Calculated properties

According to r2SCAN meta-GGA, scandium substituting for tantalum in TaN in P-6m2, hexagonal (remark: not checked against measurements) has a solution energy (against bulk Sc and bulk Ta) of -0.07 eV.

According to r²SCAN+rVV10 with HSE06 band edges, zirconium substituting for germanium in Ge4SeS3 in P-1, triclinic (an ordered alloy, on the 2i site with 2 S + 1 Se neighbours at a mean 2.48 Å, in the growth that favours it most, with chemical potentials relative to the elements of -4.2 eV for Zr and 0 eV for Ge) (remark: not checked against measurements) has a formation energy with Fermi level at valence band top (charge +2) of 0.91 eV, a formation energy with Fermi level at valence band top (charge +1) of 1.54 eV, a formation energy with Fermi level at valence band top (charge 0) of 2.79 eV and a formation energy with Fermi level in mid gap of 2.35 eV.

At the r²SCAN with a full core hole level, an O atom (neighbours Ga at 1.88 Å (which has 5 O), Zn at 2.02 Å (5 O), In at 2.21 Å (6 O), In at 2.38 Å (4 O); 3.44 Å from the defect) at an O vacancy (charge 0; the missing O was bonded to 1 In, 1 Ga and 2 Zn; nearest metals Zn at 1.7 Å, In at 1.7 Å, Ga at 2.0 Å, Zn at 2.4 Å and Zn at 3.5 Å) in amorphous multicomponent oxide with In, Ga and Zn cations in a mole ratio of 2:1:3 (1 eV broadening, energy scale calibrated to ZnO's measured peak) (remark: not checked against measurements; a learned potential made the glass; it may ionize in a larger cell; includes a lasting rearrangement of the glass) shows a peak cross-section of the O K-edge absorption (1st of 3 peaks) of 1.17 Mb, a peak cross-section of the O K-edge absorption (2nd of 3 peaks) of 0.95 Mb and a peak cross-section of the O K-edge absorption (3rd of 3 peaks) of 0.38 Mb.

According to r2SCAN meta-GGA, an O atom (bonded to 1 In, 1 Ga and 1 Zn; 3.92 Å from the defect) at an O vacancy holding one H (charge +1; as H on metal; the missing O was bonded to 1 In and 2 Zn; nearest metals Zn at 1.9 Å, Zn at 1.9 Å, In at 2.8 Å, Ga at 3.2 Å and Ga at 3.4 Å) in amorphous multicomponent oxide with In, Ga and Zn cations in a mole ratio of 1:1:2 (remark: not checked against measurements; a learned potential made the glass; without the cell's charged background, about 0.2 eV higher per unit of positive charge; with the core hole its sign may differ) has an initial-state O 1s binding-energy shift (relative to its element's mean in the defect-free film) of 0.17 eV and an initial-state O 1s binding-energy shift (relative to the same atom without the defect) of 0.08 eV.

According to HSE06 hybrid DFT, the platinum-antimony pair (Pt_Si–Sb_Si) in diamond cubic Si in Fd-3m, cubic (net spin 0 μB at charge +1 and 1 μB at charge 0) (remark: such barriers missed their lab check, and real ones can be far lower) has a Marcus capture barrier (electron capture at charge +1) of 0.34 eV and a Marcus capture barrier (hole capture at charge 0) of 0.33 eV.

At the r²SCAN on r²SCAN+rVV10 geometries level, a Si atom (bonded to 2 H and 2 I) of intact adsorbed SiH2I2 on clean anatase-TiO2(101) slab (coverage 0.86 per nm²) (remark: at best metastable, as a reacted form is lower) shows a Bader charge of Si (ground state) of 2.35 e, a Bader charge of Si (with the core hole, counting its charge) of 1.01 e and an adsorbate's gain of Bader electrons with the core hole (which overstates the charge transfer) of 0.12.

According to r²SCAN ΔSCF, Zn on Ga's site next to a vacancy of N in wurtzite GaN in P63mc (charge 0, atom: Zn with 3 N at 1.97 Å, part of the defect) (remark: such values missed their lab check, which had only other elements) has a core-level Zn 2p binding-energy shift (relative to Zn on Ga's site at charge -1) of 1.10 eV, an initial-state part of the Zn 2p shift (relative to Zn on Ga's site at charge -1) of 1.32 eV and a final-state (screening) part of the Zn 2p shift (relative to Zn on Ga's site at charge -1) of -0.22 eV.

At the r2SCAN meta-GGA level, the O interstitial near the interfaces of a ZrO2/SiO2/Si(001) gate stack (6.5 Å into the Si from interface 1, the upper (001) face of Si against SiO2, bonded to 2 Si at charge 0, Fermi level at the VBM of Si, against O2 molecules) (remark: one site in one model; not converged with the cell's size; not checked against measurements) shows a formation energy (charge 0) of -2.94 eV.

According to r2SCAN meta-GGA, interstitial Zn near the interface of amorphous SiO2 on amorphous InGaZnO4 (model 2) (3.9 Å into the amorphous SiO2 from interface 2, bonded to 3 O at charge +2, unbonded at charge 0) (remark: one site in one model; one charge is only metastable; a lower electronic state wasn't relaxed; the same calculation in HSE06 missed its lab check) has a transition level above valence band of amorphous InGaZnO4 (+1/0) of 2.49 eV.

According to r2SCAN meta-GGA, an O atom (bonded to 2 In and 1 Ga; 3.19 Å from the defect) at an O vacancy (charge +2; the missing O was bonded to 3 In; nearest metals In at 2.2 Å, In at 2.3 Å, In at 2.4 Å, Ga at 3.6 Å and Ga at 3.8 Å) in non-crystalline In-Ga oxide of metal composition In:Ga = 3:1 (remark: not checked against measurements; a learned potential made the glass; includes a lasting rearrangement of the glass; without the cell's charged background, about 0.2 eV higher per unit of positive charge; with the core hole its sign may differ) has an initial-state O 1s binding-energy shift (relative to its element's mean in the defect-free film) of 0.29 eV and an initial-state O 1s binding-energy shift (relative to the same atom without the defect) of 0.25 eV.

According to PBEsol ΔSCF on r²SCAN+rVV10 geometries, a Co atom (bonded to 4 C, and to 3 Cu of the surface; one of 2 alike) of intact adsorbed dicobalt hexacarbonyl tert-butylacetylene on clean Cu(111) (coverage 0.67 per nm²) (remark: its lab check passed, but had no case like this; partly dissociated, with a bond stretched by over 18%; its calibration, in a metal, may not carry over; less sure for a transition metal in a compound) has a core-level Co 2p3/2 binding energy (from the Fermi level, calibrated to one measured line) of 779.42 eV.

At the optB88-vdW on rev-vdW-DF2 geometries level, an ordered monolayer of the thiol C10H5F17S (R-SH → RS* + H*, R = 1H,1H,2H,2H-perfluorodecyl, H* on a surface anion) on bare β-Ga2O3(010) (1.46 molecules per nm², 1 per cell) (remark: not checked against measurements; the uncoated surface has a lower, rebuilt form) shows a reaction energy per molecule (from the uncoated surface and the gas, negative if favourable) of -3.94 eV.

At the DD-PBE0 on HSE06 geometries level, the aluminum-lithium pair (Al_Hf–Li_i) in baddeleyite-type HfO2 (charge +1, spin 1/2, about C1 symmetry, nucleus: O with 3 Hf at 2.05 to 2.12 Å, 4.93 Å from the atom with the most spin) shows an isotropic ¹⁷O hyperfine coupling a of -2.63 MHz, an axial ¹⁷O hyperfine coupling b (A∥ = a + 2b) of -2.45 MHz and a net spin on the atom (in its Voronoi cell) of 0.013 electrons.

At the rev-vdW-DF2 level, an ordered monolayer of the phosphonic acid C18H39O3P (R-PO(OH)2 → RPO3H* + ½ H2, R = octadecyl) on clean Nb(110) (5.21 molecules per nm², 2 per cell) (remark: not checked against measurements) shows a reaction energy per molecule (from the uncoated surface and the gas, negative if favourable) of -4.48 eV, a reaction energy per area (from the uncoated surface and the gas, negative if favourable) of -23.3 eV/nm² and a work function of the uncoated surface of 4.68 eV.

According to r²SCAN on HSE06 geometries, Y on Hf's site next to a vacancy of O in HfZrO4 in Pc (polar orthorhombic phase, Hf and Zr in alternate (001) planes, charge 0, spin 1/2, on the O site with 2 Hf and 1 Zr at a mean 2.11 Å, about C1 symmetry, nucleus: Zr with 7 O at 2.04 to 2.28 Å, 3.54 Å from the atom with the most spin) (remark: the isotropic part is numerically unsure by about 3 MHz; the isotropic part lacks core polarization; in a test radical the isotropic part was over 25% off the all-electron value) has an isotropic ⁹¹Zr hyperfine coupling a of -11.4 MHz.

At the r²SCAN with half a core hole level, an O atom (neighbours In at 2.23 Å (which has 6 O), In at 2.23 Å (6 O), In at 2.23 Å (6 O)) in amorphous multicomponent oxide with In, Ga and Zn cations in a mole ratio of 4:1:1 (defect-free, quenched sample 7, 1 eV broadening, energy scale calibrated to ZnO's measured peak) (remark: such values missed their lab check; a learned potential made the glass) shows an onset of the O K-edge absorption (where the cross-section reaches 0.25 Mb) of 530.66 eV, a centroid of the O K-edge absorption (over 528 to 548 eV) of 537.66 eV, a peak energy of the O K-edge absorption (1st of 3 peaks) of 532.9 eV, a peak energy of the O K-edge absorption (2nd of 3 peaks) of 535.7 eV and a peak energy of the O K-edge absorption (3rd of 3 peaks) of 539.4 eV.

According to r²SCAN ΔSCF, a Mo atom (bonded to 1 O at 2.13 Å, 1 B at 2.17 Å and 8 Mo at 2.46 to 3.01 Å; bonded to the added B; 0.3 Å into the electrode from the electrode's outer plane) at interstitial B (1.2 Å outside the electrode's outer plane) in a stack of amorphous Al2O3 sandwiched between Mo(110) electrodes with 6.2 additional O atoms/nm² (remark: atoms' shifts narrowly missed their lab check; one small model of the interface; the stack has a lower, rebuilt form; includes a wider rearrangement of the stack; atoms move off their sites) has a core-level Mo 3d5/2 binding energy (from the Fermi level, calibrated to one measured line) of 227.72 eV and a core-level Mo 3d binding-energy shift (relative to the mean line inside the electrode without the defect) of -0.35 eV.

At the transition-state theory on r²SCAN+rVV10 with RPBE's prefactor level, a single Au adatom at a close-packed step of fcc Co(100) (remark: this method missed its lab check on barriers) shows a rate per path of hopping on the terrace (25 °C) of 210000 s⁻¹, a rate per path of hopping on the terrace (100 °C) of 5e+06 s⁻¹, a rate per path of hopping on the terrace (250 °C) of 1.8e+08 s⁻¹ and a rate per path of hopping on the terrace (400 °C) of 1.3e+09 s⁻¹.

At the HSE06 (partly with r²SCAN force constants) + T-matrix level, gallium substituting for indium in zinc-blende InAs (neutral) (remark: not checked against measurements) shows a lowest resonant phonon-scattering frequency (sharp or broad, from the scattering phase shifts) of 2.5 THz.

According to LC-ωPBE-D3(BJ)/SMD//B3LYP-D4, the aqueous cleavage of the Si-Si bond of Si(NH2)3-SiH3 (a cluster model of silicon-rich nitride) by water (3 further explicit waters, in pure water, associative path) (remark: this method missed its lab check) has a Gibbs energy barrier at 25 °C (largest rise from the reactants or any minimum reached first) of 82.4 kJ/mol and a log10 of the Eyring rate per bond in s⁻¹ (25 °C, in pure water) of -1.6.

At the r2SCAN meta-GGA level, polar orthorhombic (Pca21) Hf0.5Zr0.5O2 with Zn on 6.25% of the cation sites and W on 6.25% of the cation sites (stress-free, one quasi-random Hf14Zr14Zn2W2O64 cell) shows a mean static permittivity (at fixed strain) of 25.4, a static permittivity along the long axis a (at fixed strain) of 21.5, a static permittivity along b (at fixed strain) of 27.9 and a static permittivity along the polar axis c (at fixed strain) of 26.7.

At the CCSD(T)//ωB97X-D3(BJ) level, the gas-phase dissociative electron attachment e⁻ + GaMe3(PH3) → GaMe2(PH3)⁻ (as loosely held pieces) + CH3 (remark: not checked against measurements) shows a thermochemical threshold energy at 0 K of 2.37 eV.

According to DD-r²SCAN, Fe on Y's site in cubic Y2O3 in Ia-3 (in its lowest form at each charge) (remark: the supercell may bias an open shell's anisotropy; not checked against measurements) has a slope of the formation energy with tensile biaxial strain in the (001) plane (charge 0) of 119 meV/%, a slope of the formation energy with tensile strain under uniaxial stress along [110] (charge 0, minimum over orientations) of 35 meV/% and a slope of the formation energy with tensile strain under uniaxial stress along [110] (charge 0, maximum over orientations) of 62 meV/%.

According to HSE06 hybrid DFT, the silicon-vacancy pair (Si_C–V_C) in C in Fd-3m, cubic (charge 0, spin 1, about D3d symmetry) (remark: such values missed their lab check; not corrected for spin contamination) has a zero-field splitting D (spin-spin part only) of 949 MHz and a size of the zero-field splitting E (spin-spin part only) of 0.00 MHz.

At the rev-vdW-DF2 level, the reaction Al(C2H5)3Cl* → Al(C2H5)2Cl* + C2H5* on Al-terminated D023-ZrAl3(110) shows a Al-C distance in the transition state (breaking bond) of 3.43 Å, a magnitude of the transition state's imaginary frequency (rigid slab) of 40 cm-1, a net Bader charge on the adsorbate in the transition state of -0.86 e and a zero-point correction to the forward barrier of 0.00 eV.

At the r²SCAN+rVV10 level, the etch step CH2F2(g) → CH2 (on 1 Si) + 2 F (each on 1 Si) (CH2F2 breaking its C-F bond) on bare 4H-SiC(11-20) (1.07 nm² cell) (remark: its electronic state is in doubt) shows a zero-point correction to the activation barrier (from the adsorbed state) of -0.10 eV, a zero-point correction to the transition-state energy (relative to the separated reactants) of -0.08 eV and a zero-point correction to the reaction energy (from the separated reactants to the product) of -0.12 eV.

At the r2SCAN meta-GGA level, an O atom (bonded to 2 In and 2 Zn; 3.89 Å from the defect) at an O vacancy holding one H (charge +1; as H on metal; the missing O was bonded to 3 In; nearest metals In at 2.1 Å, In at 2.3 Å, In at 2.5 Å, Zn at 3.4 Å and In at 3.5 Å) in amorphous multicomponent oxide with In, Ga and Zn cations in a mole ratio of 5:1:6 (remark: such values missed their lab check; a learned potential made the glass) shows a quadrupole coupling C_Q of ¹⁷O of 6.38 MHz and a field-gradient asymmetry η of 0.03.

At the harmonic transition-state theory on rev-vdW-DF2 level, splitting of Hf(NH2)(HF)F2* into Hf(NH2)F2* + HF* on the mixed hafnium/nitrogen-terminated HfN(100) surface (remark: this method missed its lab check on barriers; freeing the products takes more than this barrier; a reactant or product has no intact minimum) shows a log10 of the forward rate constant in s⁻¹ (200 °C) of 12.7, a log10 of the forward rate constant in s⁻¹ (300 °C) of 12.7 and a log10 of the forward rate constant in s⁻¹ (400 °C) of 12.7.

According to r²SCAN ΔSCF on r²SCAN+rVV10 geometries, an I atom (bonded to 3 Rh of the surface) of reacted HI (split into I (on Rh) and H (on Rh)) on clean Rh(111) (coverage 1.01 per nm²) (remark: its lab check passed, but had no case like this; other products may be lower) has a core-level I 3d5/2 binding energy (from the Fermi level, calibrated to one measured line) of 619.72 eV.

At the r²SCAN+rVV10 level, a Ga dangling bond back-bonded to three N atoms near the interface of SiO2 on the polar faces of GaN (0.7 Å into the GaN from interface 1, the Ga face, (0001), of GaN against SiO2, total charge 0, reaction: among the atoms of Ga-H + H′2, a step that breaks Ga-O, Ga-H and H-H and forms Ga-H and H-H) (remark: one path at one site in one model; not checked against measurements) shows an energy of the initial state relative to the neutral passivated site alone and H2 in the gas of -0.14 eV.

At the r²SCAN+rVV10 level, the etch step (*N)2(*NH)SiF + HCl(g) → (*N)(*NH)SiClF + *NH (HCl breaking the Si-N back bond (to *N)) on a-Si3N4 with coverages of 4.3 nm⁻² for F and 4.3 nm⁻² for NH (at the Si that starts bonded to F at 1.59, N at 1.69, N at 1.80 and N at 1.84 Å, whose 1.80 Å bond breaks, 1.16 nm² cell) (remark: a ligand bridges two atoms, which the equation doesn't show; its edge-sharing tetrahedra may be unusually reactive; one patch of a glass that a learned potential made; one site of one small amorphous model; the surface is metastable, as it has a lower form) shows a change in the cell's outward dipole (with the products adsorbed, from the surface before the step) of -0.09 e Å.

At the DFT (PBEsol) level, layered hexagonal (held flat) Al0.75Sc0.25N with Si on 8.33% of the cation sites and C on 8.33% of the anion sites (stress-free, one quasi-random Al32Sc12Si4C4N44 cell) (remark: not checked against measurements) shows an energy relative to the wurtzite phase of 126.7 meV per formula unit.